## BiBrO2Sr(010) slab [P21/m, No. 11], 8.5 Å film
DFT-r2SCAN results
E_surf: 0.50 J/m2

## C2TcU(001) slab [Pnma, No. 62], 5.5 Å film
optPBE-vdW results
remark: doubtful: it includes the strain energy of another functional's geometry
E_surf: 2.80 J/m2